Simulation summary

DFT (r2SCAN) predicts that In4Sb3Se (space group Pmm2, orthorhombic) has a mean density of states in a window of roughly ±0.2 eV centred on E_F of 0.426 states/eV per atom.
DFT (r2SCAN) predicts that Ge4Si7C (space group P3m1, trigonal) (+1.5% biaxial strain in the (0001) plane) has an out-of-plane strain ε_⊥ for the (0001) orientation of -0.541 %.
PET-OMAD-S (machine-learned potential) gives BiSnGa (space group I4mm, tetragonal) an arithmetic mean of the Voigt and Reuss shear moduli of 7.20 GPa, a Young's modulus (Voigt–Reuss–Hill average) of 20.69 GPa, an elastic stiffness constant C11 of 68.37 GPa, an elastic stiffness constant C12 of 52.99 GPa, an elastic stiffness constant C13 of 49.56 GPa and an elastic stiffness constant C33 of 54.78 GPa.
EAM (force field) predicts that Ni6FeW (space group P4/mmm, tetragonal) (at 7.5 GPa) has an atomic volume of 11 Å³/atom.
DFT (PBEsol) predicts that Al4Pd5Mg (space group P4/mmm, tetragonal) (-1% biaxial strain in the (100) plane) has a mean density of states in a window of roughly ±0.2 eV centred on E_F of 0.341 states/eV per atom and an average in-plane stress (tensile positive) of -1.375 GPa.
PET-MAD-S 1.6 (machine-learned potential) predicts that ordered Ba0.5Sr0.5PbS2 (space group P2/m, monoclinic) has an atomic volume of 29 Å³/atom.
MVS gives RuRh2Sr2 (space group Immm, orthorhombic) a magnetic moment per atom of 0.4 Bohr magnetons per atom.
HISS gives ordered Hf0.5Ti0.5Zr2Sn2 (space group P4/m, tetragonal) (on the lattice of HfTiZr4Ga4) a computed band-gap energy of 0.0 eV.